Simulation summary

Formula & Case & Method & Remark & Result \\
\hline
bare (100)-oriented germanium surface with asymmetric dimers in a primitive (2×2) pattern & Si atom (in Cl3Si; bonded to 3 Cl, and to Ge of the surface; one of 2 alike) of the adsorbed product of the step Si2Cl6 → SiCl3* + SiCl3* (SiCl3 = trichlorosilyl), coverage 0.78 per nm² & PBEsol ΔSCF on r²SCAN+rVV10 geometries & not checked against measurements; the product may have lower forms & BE(Si 2p3/2) − BE(Si 2p3/2, Si bonded to 3 Cl and Si in Si$_2$Cl$_6$ gas) -2.28 eV \\
bare Si0.5Ge0.5(100), with buckled dimers (p(2×2)) & Si atom (in Cl5Si2; bonded to 3 Cl and Si) of reacted Si2Cl6 (split into Cl5Si2 (on Ge) and Cl (on Si)), coverage 0.82 per nm² & PBEsol ΔSCF on r²SCAN+rVV10 geometries & not checked against measurements; one random arrangement of the alloy; other products may be lower & BE(Si 2p3/2) − BE(Si 2p3/2, Si bonded to 3 Cl and Si in Si$_2$Cl$_6$ gas) -1.49 eV \\
adsorbate-free Co(0001) & Si atom (in SiH; bonded to H, and to 3 Co of the surface) of the adsorbed product of the step SiH2* → SiH* + H* (earlier: SiH4 dissociates at its bond to H, then the fragment gives H to the face), coverage 1.19 per nm² & r²SCAN ΔSCF on r²SCAN+rVV10 geometries & not checked against measurements; the product may have lower forms & Si 2p3/2 BE shift from Si with 4 bonded H neighbors in SiH$_4$ vapor (WF of the adsorbate-free surface added) -3.04 eV; initial-state Si 2p3/2 binding energy shift (vs. Si bound to 4 H in gaseous SiH$_4$, work function of the adsorbate-free surface added) 1.28 eV; final-state (FS) term of the Si 2p3/2 CLS (ref. Si bound to 4 H in SiH$_4$ gas, adsorbate-free surface WF added) -4.32 eV \\
amorphous Ta$_2$O$_5$ with 4.7 OH groups/nm² & Si atom (in C3H9Si; bonded to 3 C, and to O of the surface) of reacted SiMe3Cl (split into C3H9Si (on O) and Cl (with no bond to the surface)), coverage 0.79 per nm² & HSE06 ΔSCF on r²SCAN+rVV10 geometries & not checked against measurements; one small patch, and a learned potential made the glass; the surface is metastable, as it has a lower form; other products may be lower & shift of the silicon 2p3/2 binding energy from that of silicon bonded to 3 C and one Cl in trimethylsilyl chloride vapour -1.92 eV \\
α-quartz SiO$_2$(0001) with a geminal silanol density of 9.7 nm⁻² & Si atom (in Cl5Si2; bonded to 2 Cl and Si, and to O of the surface) of the adsorbed product of the step O-H* + Si2Cl6 → O-Si(SiCl3)Cl2* + HCl (SiCl3 = trichlorosilyl), coverage 0.70 per nm² & r²SCAN ΔSCF on r²SCAN+rVV10 geometries & not checked against measurements; the product may have lower forms & BE(Si 2p3/2) − BE(Si 2p3/2, Si bonded to 3 Cl and Si in Si$_2$Cl$_6$ gas) -0.61 eV; initial-state contribution to the Si 2p3/2 core-level shift relative to Si bonded to 3 Cl and Si in gas-phase Si$_2$Cl$_6$ -0.09 eV; relaxation contribution to the Si 2p3/2 chemical shift, referenced to silicon bonded to 3 Cl and one Si in the free Si$_2$Cl$_6$ molecule -0.52 eV \\
amorphous Al2O3 with 7.2 OH per nm² & Si atom (bonded to 3 O and C) of intact adsorbed SiPh(OMe)3, coverage 0.45 per nm² & HSE06 ΔSCF on r²SCAN+rVV10 geometries & not checked against measurements; one small patch, and a learned potential made the glass; the surface is metastable, as it has a lower form & Si 2p3/2 binding energy shift with respect to Si bonded to 3 O and C in gaseous PhSi(OMe)3 0.72 eV \\
GaN(10-10), with one F on each top Ga and one H on each top N & Si atom (in C3H9Si; bonded to 3 C, and to F of the surface) of reacted SiMe3Cl (split into C3H9FSi (with F from the slab, with no bond to the surface) and Cl (on Ga)), coverage 1.01 per nm² & r²SCAN ΔSCF on r²SCAN+rVV10 geometries & not checked against measurements; other products may be lower & shift of the silicon 2p3/2 binding energy from that of silicon bonded to 3 C and one Cl in trimethylsilyl chloride vapour 0.09 eV; ΔBE_initial(Si 2p3/2) vs. Si bonded to 3 C and Cl in gas-phase SiMe3Cl 0.76 eV; ΔE$_{FS}$(Si 2p3/2) relative to Si bonded to 3 C and Cl in gaseous SiMe3Cl -0.67 eV \\
GaAs(100)-(2×2), ending in As dimers with one H each & Si atom (in C5H16NSi, which has no bond to the surface; bonded to 3 C and N) of reacted SiMe3(NMe2) (turned into C5H16NSi (with H from the slab, with no bond to the surface)), coverage 0.78 per nm² & PBEsol ΔSCF on r²SCAN+rVV10 geometries & not checked against measurements; other products may be lower & Si 2p3/2 CLS (reference: Si bonded to N and 3 C in SiMe3(NMe2) vapor) 1.11 eV \\